Relaxed structures from a DFT study of Zn substituting for Al at the Σ3 (112)[1-10] symmetric tilt grain boundary in CsCl-type RhAl

They can include metastable forms and reference structures, such as a clean host or a free molecule. Learned potentials proposed many of the starting structures, and made any amorphous part.

A periodic cell (Al95Rh96Zn), relaxed in r2SCAN with the first 24 atoms held:
192
Lattice="8.4246 5.159 0 -8.4246 5.159 0 0 0 29.5467" pbc="T T T"
Rh -2.107 2.631 0
Rh 2.106 2.631 0
Al -6.319 5.204 0
Al -2.106 5.204 0
Al 2.106 5.204 0
Al 6.318 5.204 0
Rh -2.106 7.79 0
Rh 2.106 7.79 0
Al 0 1.769 1.339
Al -4.212 6.928 1.339
Al 0 6.928 1.339
Al 4.212 6.928 1.339
Rh -4.213 4.329 1.374
Rh 0 4.329 1.374
Rh 4.213 4.329 1.374
Rh 0 9.488 1.374
Al 0 1.769 28.207
Rh -4.213 4.329 28.173
Rh 0 4.329 28.173
Rh 4.213 4.329 28.173
Al -4.212 6.928 28.207
Al 0 6.928 28.207
Al 4.212 6.928 28.207
Rh 0 9.488 28.173
Al -2.106 3.461 2.482
Al 2.107 3.46 2.482
Rh -6.318 6.054 2.511
Rh -2.105 6.054 2.511
Rh 2.107 6.054 2.511
Rh 6.319 6.054 2.51
Al -2.106 8.619 2.482
Al 2.107 8.62 2.482
Al 0.001 0.017 3.728
Al -4.211 5.177 3.729
Al 0.002 5.176 3.728
Al 4.214 5.176 3.728
Rh -4.211 2.592 3.776
Rh 0.001 2.591 3.776
Rh 4.213 2.591 3.777
Rh 0.001 7.75 3.776
Al -2.104 1.727 4.946
Al 2.108 1.726 4.947
Al -2.105 6.885 4.947
Al 2.108 6.885 4.946
Rh -6.317 4.311 4.956
Rh -2.104 4.311 4.956
Rh 2.108 4.31 4.956
Rh 6.32 4.31 4.955
Rh 0.002 0.86 6.177
Al -4.21 3.448 6.176
Al 0.003 3.447 6.177
Al 4.215 3.447 6.178
Rh -4.21 6.02 6.179
Rh 0.003 6.019 6.177
Rh 4.215 6.02 6.175
Al 0.002 8.606 6.177
Rh -2.103 2.581 7.386
Rh 2.11 2.58 7.389
Al -6.315 5.16 7.391
Al -2.103 5.16 7.391
Al 2.11 5.159 7.388
Al 6.321 5.159 7.388
Rh -2.103 7.739 7.389
Rh 2.109 7.74 7.386
Al 0.003 1.712 8.601
Rh -4.208 4.301 8.598
Rh 0.006 4.298 8.598
Rh 4.216 4.303 8.598
Al -4.208 6.875 8.61
Al 0.005 6.871 8.601
Al 4.216 6.873 8.599
Rh 0.002 9.457 8.598
Al -2.1 3.434 9.829
Al 2.114 3.433 9.834
Rh -6.319 6.007 9.821
Rh -2.096 6.007 9.821
Rh 2.113 6.011 9.815
Rh 6.321 6.011 9.815
Al -2.104 8.592 9.834
Al 2.11 8.593 9.829
Rh 0.006 2.566 10.998
Al -4.207 5.145 11.048
Rh -4.206 7.721 10.99
Rh 0.006 7.725 10.998
Rh 4.218 7.73 10.993
Al 0.012 5.142 11.051
Al 4.218 5.135 11.064
Al -0.002 10.301 11.051
Al -2.099 1.704 12.291
Al 2.126 1.714 12.303
Rh -6.318 4.268 12.26
Rh -2.095 4.268 12.26
Rh 2.103 4.278 12.256
Rh 6.333 4.278 12.255
Al -2.112 6.873 12.303
Al 2.112 6.863 12.291
Rh 0.01 0.838 13.403
Al -4.206 3.4 13.429
Al 0.008 3.399 13.433
Rh -4.204 5.968 13.406
Rh 0.005 5.997 13.403
Rh 4.22 6.029 13.401
Al 0.005 8.557 13.433
Zn 4.218 3.394 13.491
Rh -2.096 2.53 14.776
Rh 2.067 2.513 14.795
Al -6.309 5.113 14.771
Al -2.098 5.112 14.771
Al 2.117 5.11 14.762
Al 6.325 5.11 14.762
Rh -2.052 7.672 14.794
Rh 2.112 7.689 14.776
Rh 0.004 0.828 16.145
Al -4.206 3.388 16.109
Al 0.002 3.392 16.112
Al 4.218 3.383 16.076
Rh -4.205 5.987 16.146
Rh 0.011 5.987 16.145
Rh 4.22 5.986 16.137
Al 0.01 8.55 16.112
Al -2.102 1.697 17.251
Al 2.112 1.698 17.254
Rh -6.313 4.263 17.285
Rh -2.1 4.263 17.285
Rh 2.115 4.265 17.28
Rh 6.321 4.265 17.279
Al -2.1 6.857 17.254
Al 2.115 6.856 17.251
Rh 0.005 2.565 18.548
Al -4.207 5.141 18.498
Al 0.007 5.139 18.497
Al 4.217 5.139 18.493
Rh -4.207 7.727 18.54
Rh 0.006 7.724 18.548
Rh 4.218 7.724 18.546
Al 0.003 10.298 18.498
Al -2.102 3.431 19.717
Al 2.111 3.432 19.714
Rh -6.314 6.007 19.726
Rh -2.102 6.007 19.726
Rh 2.111 6.006 19.726
Rh 6.322 6.006 19.726
Al -2.102 8.591 19.714
Al 2.111 8.59 19.716
Al 0.004 1.711 20.947
Rh -4.209 4.298 20.947
Rh 0.004 4.298 20.947
Rh 4.216 4.298 20.946
Al -4.208 6.871 20.943
Al 0.004 6.87 20.947
Al 4.216 6.87 20.946
Rh 0.003 9.457 20.947
Rh -2.103 2.578 22.158
Rh 2.109 2.578 22.157
Al -6.315 5.158 22.158
Al -2.103 5.158 22.158
Al 2.109 5.158 22.158
Al 6.321 5.158 22.158
Rh -2.103 7.737 22.157
Rh 2.109 7.737 22.158
Rh 0.002 0.859 23.369
Al -4.21 3.446 23.37
Al 0.002 3.445 23.37
Al 4.215 3.445 23.369
Rh -4.21 6.018 23.369
Rh 0.002 6.018 23.369
Rh 4.215 6.018 23.369
Al 0.002 8.604 23.37
Al -2.104 1.725 24.6
Al 2.108 1.725 24.6
Rh -6.317 4.309 24.591
Rh -2.104 4.309 24.591
Rh 2.108 4.309 24.59
Rh 6.32 4.309 24.59
Al -2.105 6.884 24.6
Al 2.108 6.884 24.6
Al 0.001 0.016 25.819
Rh -4.211 2.59 25.77
Rh 0.001 2.59 25.77
Rh 4.213 2.59 25.77
Al -4.211 5.176 25.819
Al 0.001 5.175 25.819
Al 4.214 5.175 25.819
Rh 0.001 7.749 25.77
Rh -6.318 6.054 27.036
Rh -2.106 6.053 27.035
Rh 2.107 6.053 27.036
Rh 6.319 6.053 27.036
Al -2.106 3.46 27.065
Al 2.107 3.46 27.065
Al -2.106 8.619 27.065
Al 2.107 8.619 27.065

A periodic cell (Al95Rh96Zn), relaxed in r2SCAN with the first 24 atoms held:
192
Lattice="8.4246 5.159 0 -8.4246 5.159 0 0 0 29.5467" pbc="T T T"
Rh -2.107 2.631 0
Rh 2.106 2.631 0
Al -6.319 5.204 0
Al -2.106 5.204 0
Al 2.106 5.204 0
Al 6.318 5.204 0
Rh -2.106 7.79 0
Rh 2.106 7.79 0
Al 0 1.769 1.339
Al -4.212 6.928 1.339
Al 0 6.928 1.339
Al 4.212 6.928 1.339
Rh -4.213 4.329 1.374
Rh 0 4.329 1.374
Rh 4.213 4.329 1.374
Rh 0 9.488 1.374
Al 0 1.769 28.207
Rh -4.213 4.329 28.173
Rh 0 4.329 28.173
Rh 4.213 4.329 28.173
Al -4.212 6.928 28.207
Al 0 6.928 28.207
Al 4.212 6.928 28.207
Rh 0 9.488 28.173
Al -2.106 3.46 2.482
Al 2.107 3.459 2.482
Rh -6.318 6.053 2.51
Rh -2.105 6.053 2.511
Rh 2.107 6.053 2.51
Rh 6.319 6.053 2.51
Al -2.106 8.618 2.482
Al 2.107 8.618 2.482
Al 0.001 0.015 3.727
Al -4.211 5.174 3.728
Al 0.001 5.174 3.728
Al 4.214 5.174 3.727
Rh -4.211 2.589 3.775
Rh 0.001 2.59 3.775
Rh 4.213 2.589 3.775
Rh 0.001 7.748 3.775
Al -2.105 1.724 4.945
Al 2.108 1.723 4.946
Al -2.105 6.882 4.947
Al 2.107 6.882 4.946
Rh -6.317 4.307 4.954
Rh -2.104 4.308 4.957
Rh 2.108 4.307 4.954
Rh 6.32 4.308 4.953
Rh 0.002 0.857 6.174
Al -4.21 3.443 6.177
Al 0.002 3.443 6.177
Al 4.215 3.443 6.175
Rh -4.21 6.015 6.176
Rh 0.002 6.015 6.176
Rh 4.215 6.016 6.174
Al 0.002 8.602 6.175
Rh -2.103 2.576 7.386
Rh 2.111 2.574 7.385
Al -6.316 5.154 7.388
Al -2.103 5.157 7.395
Al 2.11 5.154 7.388
Al 6.322 5.155 7.387
Rh -2.103 7.737 7.384
Rh 2.108 7.733 7.385
Al 0.005 1.707 8.599
Rh -4.213 4.291 8.598
Rh 0.008 4.291 8.598
Rh 4.219 4.296 8.593
Al -4.207 6.866 8.6
Al 0.003 6.865 8.6
Al 4.215 6.866 8.599
Rh 0.001 9.454 8.593
Al -2.102 3.43 9.832
Al 2.115 3.426 9.83
Rh -6.316 5.998 9.816
Rh -2.101 5.998 9.803
Rh 2.113 5.998 9.816
Rh 6.323 6.006 9.813
Al -2.101 8.581 9.841
Al 2.107 8.585 9.83
Rh 0.009 2.562 10.997
Al 4.218 5.137 11.046
Rh -4.224 7.726 10.989
Rh 0.022 7.726 10.989
Rh 4.214 7.721 10.997
Al 0.004 10.296 11.046
Al -4.199 5.143 11.053
Al -0.003 5.143 11.053
Al -2.1 1.698 12.291
Al 2.114 1.695 12.29
Rh -2.1 4.243 12.268
Rh -6.316 4.26 12.262
Rh 2.115 4.261 12.262
Rh 6.324 4.292 12.262
Zn -2.1 6.865 12.295
Al 2.111 6.854 12.29
Rh 0.012 0.83 13.405
Al -4.208 3.386 13.43
Al 0.008 3.386 13.43
Al 4.23 3.376 13.424
Rh -4.229 5.973 13.414
Rh 0.03 5.973 13.413
Rh 4.215 5.989 13.405
Al -0.006 8.535 13.424
Rh -2.098 2.529 14.778
Rh 2.113 2.532 14.776
Al -6.304 5.117 14.767
Al -2.098 5.123 14.762
Al 2.109 5.117 14.767
Al 6.327 5.116 14.77
Rh -2.099 7.696 14.801
Rh 2.115 7.691 14.776
Rh 0.008 0.838 16.146
Al -4.205 3.4 16.11
Al 0.005 3.4 16.11
Al 4.218 3.4 16.108
Rh 4.218 5.997 16.146
Al 0.007 8.559 16.108
Rh -4.202 5.999 16.152
Rh 0.004 5.999 16.151
Al -2.1 1.706 17.253
Al 2.113 1.705 17.253
Rh -6.313 4.271 17.282
Rh -2.1 4.271 17.284
Rh 2.112 4.271 17.282
Rh 6.324 4.274 17.285
Al -2.1 6.867 17.257
Al 2.112 6.864 17.253
Rh 0.006 2.574 18.548
Al -4.207 5.148 18.5
Al 0.005 5.148 18.5
Al 4.217 5.148 18.499
Rh -4.207 7.734 18.549
Rh 0.006 7.734 18.549
Rh 4.217 7.733 18.548
Al 0.005 10.307 18.499
Al -2.102 3.438 19.717
Al 2.11 3.438 19.717
Rh -6.314 6.013 19.727
Rh -2.102 6.014 19.728
Rh 2.111 6.013 19.727
Rh 6.323 6.013 19.727
Al -2.102 8.598 19.718
Al 2.111 8.598 19.717
Al 0.004 1.717 20.947
Rh -4.209 4.304 20.949
Rh 0.004 4.304 20.949
Rh 4.216 4.304 20.949
Al -4.208 6.876 20.948
Al 0.004 6.876 20.948
Al 4.216 6.876 20.947
Rh 0.004 9.463 20.949
Rh -2.103 2.583 22.159
Rh 2.109 2.583 22.159
Al -6.315 5.163 22.159
Al -2.103 5.163 22.159
Al 2.109 5.163 22.159
Al 6.321 5.163 22.159
Rh -2.103 7.742 22.16
Rh 2.109 7.742 22.159
Rh 0.002 0.863 23.37
Al -4.21 3.449 23.371
Al 0.002 3.45 23.371
Al 4.215 3.45 23.371
Rh -4.21 6.022 23.37
Rh 0.003 6.022 23.37
Rh 4.215 6.022 23.37
Al 0.002 8.609 23.371
Al -2.104 1.728 24.601
Al 2.108 1.728 24.601
Rh -6.317 4.312 24.591
Rh -2.104 4.312 24.591
Rh 2.108 4.312 24.591
Rh 6.32 4.312 24.592
Al -2.104 6.887 24.601
Al 2.108 6.887 24.601
Al 0.001 0.019 25.82
Rh -4.211 2.593 25.771
Rh 0.001 2.593 25.771
Rh 4.213 2.593 25.771
Al -4.211 5.178 25.82
Al 0.001 5.178 25.82
Al 4.214 5.178 25.82
Rh 0.001 7.752 25.771
Rh -6.318 6.055 27.036
Rh -2.105 6.055 27.036
Rh 2.107 6.055 27.036
Rh 6.319 6.055 27.036
Al -2.106 3.461 27.066
Al 2.107 3.461 27.066
Al -2.106 8.62 27.066
Al 2.107 8.62 27.066

A periodic cell (Al95Rh96Zn), relaxed in r2SCAN with the first 24 atoms held:
192
Lattice="8.4246 5.159 0 -8.4246 5.159 0 0 0 29.5467" pbc="T T T"
Rh -2.107 2.631 0
Rh 2.106 2.631 0
Al -6.319 5.204 0
Al -2.106 5.204 0
Al 2.106 5.204 0
Al 6.318 5.204 0
Rh -2.106 7.79 0
Rh 2.106 7.79 0
Al 0 1.769 1.339
Al -4.212 6.928 1.339
Al 0 6.928 1.339
Al 4.212 6.928 1.339
Rh -4.213 4.329 1.374
Rh 0 4.329 1.374
Rh 4.213 4.329 1.374
Rh 0 9.488 1.374
Al 0 1.769 28.207
Rh -4.213 4.329 28.173
Rh 0 4.329 28.173
Rh 4.213 4.329 28.173
Al -4.212 6.928 28.207
Al 0 6.928 28.207
Al 4.212 6.928 28.207
Rh 0 9.488 28.173
Al -2.106 3.46 2.481
Al 2.107 3.46 2.481
Rh -6.318 6.053 2.51
Rh -2.105 6.053 2.51
Rh 2.107 6.053 2.51
Rh 6.319 6.054 2.51
Al -2.106 8.619 2.482
Al 2.107 8.619 2.481
Al 0.001 0.017 3.727
Al -4.211 5.176 3.727
Al 0.001 5.176 3.727
Al 4.214 5.176 3.727
Rh -4.212 2.59 3.775
Rh 0.001 2.59 3.775
Rh 4.213 2.59 3.775
Rh 0.001 7.749 3.775
Al -2.105 1.726 4.945
Al 2.108 1.726 4.945
Al -2.105 6.885 4.945
Al 2.108 6.884 4.945
Rh -6.317 4.31 4.955
Rh -2.104 4.31 4.955
Rh 2.108 4.309 4.955
Rh 6.32 4.31 4.955
Rh 0.002 0.859 6.176
Al -4.21 3.446 6.175
Al 0.003 3.446 6.175
Al 4.215 3.446 6.176
Rh -4.21 6.019 6.176
Rh 0.003 6.019 6.176
Rh 4.215 6.018 6.176
Al 0.002 8.605 6.176
Rh -2.103 2.58 7.385
Rh 2.109 2.578 7.386
Al -6.315 5.158 7.387
Al -2.103 5.159 7.387
Al 2.11 5.158 7.387
Al 6.322 5.159 7.389
Rh -2.103 7.738 7.387
Rh 2.11 7.737 7.386
Al 0.003 1.712 8.599
Rh -4.208 4.299 8.596
Rh 0.004 4.299 8.596
Rh 4.216 4.298 8.597
Al -4.208 6.871 8.6
Al 0.004 6.87 8.6
Al 4.217 6.871 8.599
Rh 0.004 9.457 8.597
Al -2.101 3.432 9.829
Al 2.11 3.431 9.83
Rh -6.315 6.006 9.818
Rh -2.101 6.008 9.818
Rh 2.112 6.006 9.818
Rh 6.323 6.011 9.815
Al -2.101 8.592 9.83
Al 2.112 8.59 9.83
Rh 0.003 2.567 10.996
Al -4.208 5.14 11.047
Al 0.006 5.14 11.047
Al 4.217 5.142 11.048
Rh -4.211 7.723 10.998
Rh 0.01 7.723 10.998
Rh 4.221 7.726 10.996
Al 0.006 10.301 11.048
Rh 6.324 4.264 12.233
Al -2.099 1.691 12.308
Al 2.11 1.698 12.295
Rh -6.311 4.261 12.262
Rh -2.1 4.266 12.258
Rh 2.111 4.261 12.262
Al -2.1 6.86 12.293
Al 2.115 6.857 12.295
Rh 0.027 0.834 13.398
Al -4.206 3.389 13.435
Al 0.006 3.389 13.435
Al 4.232 3.396 13.435
Rh -4.207 5.989 13.4
Rh 0.01 5.989 13.401
Rh 4.201 5.993 13.398
Al -0.007 8.555 13.435
Rh 2.123 2.531 14.774
Rh -2.098 2.553 14.774
Al -6.308 5.113 14.774
Al -2.097 5.108 14.774
Al 2.114 5.113 14.774
Zn 6.327 5.102 14.774
Rh -2.098 7.644 14.774
Rh 2.106 7.69 14.774
Rh 0.026 0.835 16.149
Al -4.206 3.39 16.112
Al 0.006 3.39 16.112
Al 4.232 3.398 16.111
Rh -4.208 5.99 16.147
Rh 0.01 5.99 16.147
Rh 4.201 5.995 16.15
Al -0.007 8.556 16.111
Al -2.1 1.692 17.239
Al 2.11 1.698 17.252
Rh -6.311 4.262 17.285
Rh -2.1 4.267 17.289
Rh 2.11 4.261 17.285
Rh 6.324 4.265 17.314
Al -2.1 6.86 17.254
Al 2.115 6.857 17.252
Al -4.208 5.141 18.5
Al 0.006 5.141 18.5
Al 4.217 5.143 18.499
Rh -4.211 7.724 18.549
Rh 0.01 7.724 18.549
Al 0.006 10.302 18.499
Rh 0.003 2.568 18.551
Rh 4.22 7.727 18.552
Al -2.101 3.433 19.718
Al 2.109 3.432 19.717
Rh -6.315 6.007 19.729
Rh -2.101 6.009 19.729
Rh 2.112 6.007 19.729
Rh 6.323 6.012 19.733
Al -2.102 8.593 19.717
Al 2.112 8.591 19.717
Al 0.003 1.712 20.948
Rh 4.215 4.299 20.95
Al -4.208 6.872 20.947
Al 0.004 6.871 20.947
Al 4.217 6.872 20.948
Rh 0.004 9.457 20.95
Rh -4.209 4.3 20.951
Rh 0.004 4.3 20.951
Rh -2.103 2.581 22.162
Rh 2.109 2.579 22.16
Al -6.315 5.159 22.159
Al -2.103 5.16 22.16
Al 2.109 5.159 22.159
Al 6.322 5.159 22.158
Rh -2.103 7.739 22.16
Rh 2.11 7.738 22.16
Rh 0.003 0.86 23.371
Al -4.21 3.447 23.372
Al 0.002 3.446 23.372
Al 4.215 3.446 23.371
Rh -4.21 6.019 23.371
Rh 0.003 6.019 23.371
Rh 4.215 6.019 23.371
Al 0.002 8.605 23.371
Al -2.104 1.726 24.602
Al 2.108 1.726 24.602
Rh -6.317 4.31 24.592
Rh -2.104 4.31 24.592
Rh 2.108 4.31 24.592
Rh 6.32 4.31 24.592
Al -2.104 6.885 24.601
Al 2.108 6.885 24.601
Al 0.001 0.017 25.82
Rh -4.211 2.591 25.771
Rh 0.001 2.591 25.771
Rh 4.213 2.591 25.771
Al -4.211 5.176 25.82
Al 0.001 5.176 25.82
Al 4.214 5.176 25.82
Rh 0.001 7.75 25.771
Rh -6.318 6.054 27.036
Rh -2.105 6.054 27.036
Rh 2.107 6.054 27.036
Rh 6.319 6.054 27.036
Al -2.106 3.461 27.066
Al 2.107 3.46 27.066
Al -2.106 8.62 27.065
Al 2.107 8.62 27.066

A slab (Al95Rh96Zn), relaxed in r2SCAN with the first 24 atoms held:
192
Lattice="8.4246 5.159 0 -8.4246 5.159 0 0 0 41.01" pbc="T T F"
Rh -4.213 4.344 18.525
Rh 0 4.344 18.525
Rh 4.213 4.344 18.525
Rh 0 9.503 18.525
Al 0 1.785 18.557
Al -4.212 6.944 18.557
Al 0 6.944 18.557
Al 4.212 6.944 18.557
Rh -2.107 2.648 19.896
Rh 2.106 2.648 19.896
Al -6.319 5.22 19.896
Al -2.106 5.22 19.896
Al 2.106 5.22 19.896
Al 6.318 5.22 19.896
Rh -2.106 7.807 19.896
Rh 2.106 7.807 19.896
Al 0 1.784 21.236
Al -4.212 6.943 21.236
Al 0 6.943 21.236
Al 4.212 6.943 21.236
Rh -4.213 4.344 21.27
Rh 0 4.344 21.27
Rh 4.213 4.344 21.27
Rh 0 9.503 21.27
Zn -4.22 3.426 6.423
Al -0.012 3.439 6.519
Al 4.205 3.426 6.514
Al -0.003 8.598 6.519
Rh -0.022 0.858 6.586
Rh 4.205 5.944 6.587
Rh -4.22 6.042 6.59
Rh 0.008 6.017 6.586
Al -2.133 1.688 7.54
Al 2.091 1.684 7.539
Al -2.107 6.843 7.538
Al 2.118 6.847 7.541
Rh -6.334 4.245 7.664
Rh -2.105 4.246 7.665
Rh 2.091 4.235 7.659
Rh 6.319 4.235 7.659
Al -4.221 5.152 8.846
Rh -0.008 2.572 8.921
Rh 4.204 2.577 8.925
Al -0.019 5.155 8.854
Al 4.204 5.159 8.86
Rh -0.009 7.731 8.921
Rh 4.204 7.734 8.918
Al 0.002 10.315 8.853
Al -2.118 3.444 10.039
Al 2.096 3.445 10.043
Al -2.113 8.604 10.043
Al 2.101 8.603 10.039
Rh -6.324 6.028 10.106
Rh -2.117 6.027 10.106
Rh 2.091 6.024 10.101
Rh 6.317 6.024 10.101
Al -0.007 1.724 11.297
Rh -4.22 4.31 11.309
Rh -0.009 4.304 11.308
Rh 4.204 4.308 11.307
Al -4.22 6.886 11.297
Al -0.009 6.883 11.297
Al 4.205 6.889 11.28
Rh -0.006 9.463 11.308
Rh -2.114 2.602 12.522
Rh 2.099 2.603 12.524
Al -6.324 5.174 12.503
Al -2.113 5.174 12.503
Al 2.099 5.176 12.501
Al 6.312 5.176 12.501
Rh -2.113 7.762 12.524
Rh 2.1 7.761 12.522
Rh -0.006 0.877 13.723
Al -4.218 3.464 13.719
Al -0.007 3.463 13.721
Al 4.207 3.465 13.722
Rh -4.218 6.037 13.725
Rh -0.006 6.036 13.723
Rh 4.207 6.037 13.72
Al -0.005 8.623 13.721
Al -2.111 1.745 14.947
Al 2.102 1.745 14.949
Rh -6.322 4.331 14.947
Rh -2.11 4.331 14.947
Rh 2.102 4.331 14.946
Rh 6.314 4.331 14.946
Al -2.11 6.904 14.949
Al 2.102 6.904 14.947
Rh -4.215 2.608 16.123
Rh -0.003 2.608 16.123
Rh 4.209 2.609 16.124
Rh -0.003 7.767 16.123
Al -0.003 0.035 16.169
Al -4.215 5.194 16.169
Al -0.003 5.194 16.169
Al 4.209 5.194 16.168
Al -2.107 3.477 17.414
Al 2.105 3.477 17.414
Rh -6.32 6.07 17.388
Rh -2.108 6.07 17.388
Rh 2.105 6.07 17.387
Rh 6.317 6.07 17.387
Al -2.107 8.636 17.414
Al 2.105 8.636 17.414
Al -2.107 3.477 22.377
Al 2.106 3.477 22.377
Rh -6.32 6.071 22.406
Rh -2.107 6.07 22.406
Rh 2.105 6.07 22.406
Rh 6.317 6.071 22.406
Al -2.107 8.636 22.377
Al 2.105 8.636 22.377
Al -0.002 0.036 23.625
Al -4.214 5.195 23.625
Al -0.002 5.195 23.625
Al 4.21 5.195 23.625
Rh -4.214 2.61 23.671
Rh -0.002 2.61 23.671
Rh 4.21 2.61 23.671
Rh -0.002 7.769 23.671
Al -2.109 1.746 24.841
Al 2.103 1.746 24.841
Al -2.109 6.904 24.841
Al 2.103 6.904 24.841
Rh -6.321 4.329 24.851
Rh -2.109 4.329 24.851
Rh 2.103 4.329 24.851
Rh 6.316 4.329 24.851
Rh -0.004 0.883 26.071
Al -4.216 3.468 26.075
Al -0.004 3.468 26.075
Al 4.208 3.468 26.075
Rh -4.216 6.043 26.071
Rh -0.004 6.042 26.071
Rh 4.208 6.043 26.071
Al -0.004 8.627 26.075
Rh -2.111 2.6 27.28
Rh 2.101 2.6 27.28
Al -6.323 5.18 27.281
Al -2.111 5.18 27.281
Al 2.101 5.18 27.281
Al 6.313 5.18 27.281
Rh -2.111 7.758 27.28
Rh 2.101 7.758 27.28
Al -0.006 1.736 28.509
Rh -4.218 4.323 28.489
Rh -0.006 4.323 28.489
Rh 4.206 4.323 28.489
Al -4.218 6.895 28.509
Al -0.006 6.895 28.509
Al 4.207 6.895 28.509
Rh -0.006 9.482 28.489
Al -2.112 3.446 29.714
Al 2.1 3.446 29.714
Rh -6.325 6.025 29.702
Rh -2.113 6.025 29.702
Rh 2.1 6.025 29.702
Rh 6.312 6.025 29.702
Al -2.112 8.604 29.714
Al 2.1 8.604 29.714
Rh -4.219 2.589 30.906
Rh -0.007 2.588 30.906
Rh 4.205 2.589 30.906
Rh -0.007 7.747 30.906
Al -0.007 0.007 30.972
Al -4.219 5.166 30.972
Al -0.007 5.165 30.972
Al 4.205 5.166 30.972
Rh -6.326 4.293 32.092
Rh -2.113 4.293 32.092
Rh 2.099 4.293 32.092
Rh 6.311 4.293 32.092
Al -2.113 1.72 32.151
Al 2.099 1.72 32.151
Al -2.113 6.879 32.151
Al 2.099 6.879 32.151
Rh -0.005 0.798 33.358
Rh -4.218 5.957 33.358
Rh -0.005 5.957 33.358
Rh 4.207 5.957 33.358
Al -4.218 3.401 33.482
Al -0.006 3.401 33.482
Al 4.206 3.401 33.482
Al -0.006 8.56 33.482
Rh -2.112 2.56 34.421
Rh 2.101 2.56 34.421
Rh -2.112 7.719 34.421
Rh 2.101 7.719 34.421
Al -6.324 5.149 34.495
Al -2.111 5.149 34.495
Al 2.101 5.149 34.495
Al 6.313 5.149 34.495
